Calculated properties

Task: estimate the r²SCAN+rVV10 result for orthorhombic TlAl2F7 [Pmma, No. 51].
Answer: net magnetic moment 0.00 μB/atom

Task: estimate the r²SCAN result for monoclinic Li10Ge5IrO18 [C2, No. 5].
Answer: net magnetic moment 0.00 μB/atom